[LAK on r²SCAN geometries] amorphous In-Zn-O with In:Zn = 1:3, O atom (bonded to 4 Zn; 3.09 Å from the defect) at an O vacancy (charge 0; the missing O was bonded to 2 In and 1 Zn; nearest metals Zn at 1.6 Å, In at 1.9 Å, In at 2.3 Å, Zn at 2.7 Å and Zn at 3.1 Å) (remark: such values missed their lab check; a learned potential made the glass; it may ionize in a larger cell): C_Q (e²qQ/h) of ¹⁷O = 1.56 MHz
[B2GP-PLYP-D3(BJ)//ωB97X-D3(BJ)] gas-phase dissociative electron attachment e⁻ + Me2NNH2 → CH3N(CH2)NH2 + H⁻, parent molecule: 1,1-dimethylhydrazine (remark: not checked against measurements): minimum energy thermochemically required for the reaction at 0 K = 3.34 eV